Computed values

monoclinic MoZr9Sc2N12 (C2/m, no. 12) was studied in PBEsol, where its modulus of elasticity in shear equals 160 GPa and its modulus of elasticity equals 400 GPa. LiH2AsO4 (C2/c) was studied in r2SCAN+D4, where its modulus of elasticity in shear equals 39 GPa and its modulus of elasticity equals 98 GPa.